compound  system  method  remark  result
SiH adsorbed on Mo(110) precovered with 10.7 F per nm²  1.12 nm² cell  optB88-vdW//rev-vdW-DF2  the same calculation in rev-vdW-DF2 missed its lab check on clean surfaces; the layer rearranges into a higher form than its reference, and a lower one may exist; the layer has a lower arrangement that the search missed  energy of formation from SiH4(g) and H2(g) -0.99 eV; change in adsorbate binding energy from the clean surface (positive = weakened, negative = strengthened) 0.40 eV
electron-impact cracking of AlH3(AsH3) gas to AlH2(AsH3)⁺ + H + 2e⁻  -  CCSD(T)//ωB97X-D3(BJ)  not checked against measurements  reaction threshold energy from thermochemistry at 0 K 9.51 eV